First-principles data

- rutile titania in P4₂/mnm, no. 136, vanadium incorporated on the Ti sublattice, charge -1, spin 1, about D2h symmetry, nucleus: Ti with 6 O at 1.93 to 2.00 Å, 3.57 Å from the atom with the most spin, mean of 4 alike: DFT-HSE06 (remark: hardly checked against measurements for such a metal) ⁴⁷Ti principal hyperfine coupling constant (smallest in magnitude) -0.28 MHz, ⁴⁷Ti principal hyperfine coupling constant (intermediate in magnitude) -0.28 MHz, principal value of A(⁴⁷Ti) with the largest magnitude -0.77 MHz, core correction A_1c to the isotropic ⁴⁷Ti HFCC 0.16 MHz
- tetragonal STO in I4/mcm, no. 140, W incorporated on the Ti sublattice (WTi), charge +1, spin 1/2, about C1 symmetry, nucleus: Ti with 6 O at 1.89 to 2.00 Å, 3.92 Å from the atom with the most spin: DFT-HSE06 (remark: hardly checked against measurements for such a metal; much of the isotropic part may be the PAW potential's error; some of the distortion may be the host's own; the orbital term is left out, and may be large) ⁴⁷Ti principal hyperfine coupling constant (smallest in magnitude) 2.67 MHz, ⁴⁷Ti principal hyperfine coupling constant (intermediate in magnitude) 2.79 MHz, principal value of A(⁴⁷Ti) with the largest magnitude 6.47 MHz, core correction A_1c to the isotropic ⁴⁷Ti HFCC 4.47 MHz